Computed values

Crystal	Space group	Functional	Result
Ce4Fe3B6	R-3m	DFT (r2SCAN)	plasma frequency 1.42 eV; rms Fermi velocity 1.32 ×10⁵ m/s; resistivity times mean free path 36.4 ×10⁻¹⁶ Ω m²
ErRh3B	Pm-3m	DFT (r2SCAN)	plasma frequency 3.61 eV; rms Fermi velocity 3.36 ×10⁵ m/s; resistivity times mean free path 14.3 ×10⁻¹⁶ Ω m²; spin polarisation of current -27 %
Y4PtAl	F-43m	DFT (r2SCAN)	plasma frequency 1.65 eV; rms Fermi velocity 1.70 ×10⁵ m/s; resistivity times mean free path 33.1 ×10⁻¹⁶ Ω m²
Nb2NiGa3	P6_3/mmc	DFT (r2SCAN)	plasma frequency 3.03 eV; rms Fermi velocity 4.03 ×10⁵ m/s; resistivity times mean free path 22.9 ×10⁻¹⁶ Ω m²; lowest plasma frequency 2.38 eV; highest plasma frequency 4.02 eV; resistivity times mean free path along best axis 13.5 ×10⁻¹⁶ Ω m²
NaHg2	P6/mmm	DFT (r2SCAN)	plasma frequency 6.41 eV; rms Fermi velocity 11.0 ×10⁵ m/s; resistivity times mean free path 13.6 ×10⁻¹⁶ Ω m²; lowest plasma frequency 5.86 eV; highest plasma frequency 7.38 eV; resistivity times mean free path along best axis 10.9 ×10⁻¹⁶ Ω m²
YAu8	I4/mmm	DFT (r2SCAN)	plasma frequency 5.22 eV; rms Fermi velocity 7.71 ×10⁵ m/s; resistivity times mean free path 14.8 ×10⁻¹⁶ Ω m²; lowest plasma frequency 4.73 eV; highest plasma frequency 6.09 eV; resistivity times mean free path along best axis 11.7 ×10⁻¹⁶ Ω m²
NiV3S6	P-1	DFT (r2SCAN)	plasma frequency 1.20 eV; rms Fermi velocity 1.48 ×10⁵ m/s; resistivity times mean free path 53.7 ×10⁻¹⁶ Ω m²; lowest plasma frequency 0.98 eV; highest plasma frequency 1.55 eV; resistivity times mean free path along best axis 33.3 ×10⁻¹⁶ Ω m²
MgHf2Pd3	P4/mmm	DFT (r2SCAN)	plasma frequency 5.04 eV; rms Fermi velocity 5.10 ×10⁵ m/s; resistivity times mean free path 10.9 ×10⁻¹⁶ Ω m²; lowest plasma frequency 3.86 eV; highest plasma frequency 5.54 eV; resistivity times mean free path along best axis 9.25 ×10⁻¹⁶ Ω m²
TiSe	P-6m2	DFT (r2SCAN)	plasma frequency 1.21 eV; rms Fermi velocity 2.39 ×10⁵ m/s; resistivity times mean free path 94.5 ×10⁻¹⁶ Ω m²; lowest plasma frequency 1.17 eV; highest plasma frequency 1.29 eV; resistivity times mean free path along best axis 85.9 ×10⁻¹⁶ Ω m²
Pd5Ag2Au2	P-1	DFT (r2SCAN)	plasma frequency 4.40 eV; rms Fermi velocity 4.05 ×10⁵ m/s; resistivity times mean free path 13.7 ×10⁻¹⁶ Ω m²; lowest plasma frequency 3.81 eV; highest plasma frequency 4.86 eV; resistivity times mean free path along best axis 11.7 ×10⁻¹⁶ Ω m²
Ca4Y3S8	C2/m	DFT (r2SCAN)	plasma frequency 2.60 eV; rms Fermi velocity 6.00 ×10⁵ m/s; resistivity times mean free path 44.6 ×10⁻¹⁶ Ω m²; lowest plasma frequency 2.05 eV; highest plasma frequency 3.01 eV; resistivity times mean free path along best axis 33.7 ×10⁻¹⁶ Ω m²
Y3Ni2	R-3	DFT (r2SCAN)	plasma frequency 1.71 eV; rms Fermi velocity 1.54 ×10⁵ m/s; resistivity times mean free path 28.0 ×10⁻¹⁶ Ω m²; lowest plasma frequency 1.64 eV; highest plasma frequency 1.84 eV; resistivity times mean free path along best axis 24.8 ×10⁻¹⁶ Ω m²
Sr3IrSb3	C2/m	r²SCAN+rVV10	plasma frequency 2.25 eV; rms Fermi velocity 3.59 ×10⁵ m/s; resistivity times mean free path 38.4 ×10⁻¹⁶ Ω m²; lowest plasma frequency 0.97 eV; highest plasma frequency 3.39 eV; resistivity times mean free path along best axis 19.2 ×10⁻¹⁶ Ω m²
ScPtSi	P-6m2	DFT (r2SCAN)	plasma frequency 4.29 eV; rms Fermi velocity 5.89 ×10⁵ m/s; resistivity times mean free path 17.2 ×10⁻¹⁶ Ω m²; lowest plasma frequency 3.78 eV; highest plasma frequency 5.17 eV; resistivity times mean free path along best axis 11.9 ×10⁻¹⁶ Ω m²
Mn3Co	Immm	DFT (r2SCAN)	plasma frequency 3.08 eV; rms Fermi velocity 3.01 ×10⁵ m/s; resistivity times mean free path 18.0 ×10⁻¹⁶ Ω m²; lowest plasma frequency 2.70 eV; highest plasma frequency 3.54 eV; resistivity times mean free path along best axis 16.4 ×10⁻¹⁶ Ω m²
Cu2RhGa	F-43m	DFT (r2SCAN)	plasma frequency 7.04 eV; rms Fermi velocity 7.30 ×10⁵ m/s; resistivity times mean free path 7.93 ×10⁻¹⁶ Ω m²